Simulation summary

| compound | space group | theory | volume per atom [A^3/atom] |
|---|---|---|---|
| orthorhombic Y3RhIr2In2Sn | #38 | r2SCAN | 21.1 |
| monoclinic LaCuZn11 | #12 | r2SCAN | 15.5 |